r2SCAN predicts that a La3Ni2As2N3(112) slab [No. 139] (As-terminated, with LaN beneath) has an outer atoms move out from slab middle (As) of 0.22 Å.